First-principles data

* Rh (space group No. 225), Cu_Rh + C_i defect complex, 108-atom host supercell: PBEsol on rescaled r2SCAN geometries (remark: not checked against measurements; only an order of magnitude, with no vibrational entropy) log₁₀ Keq for the pairing reaction X + Y ⇌ XY at 100 °C (dilute limit, concentrations normalized per host atom) 3.0, log₁₀ Keq for the pairing reaction X + Y ⇌ XY at 400 °C (dilute limit, concentrations normalized per host atom) 2.2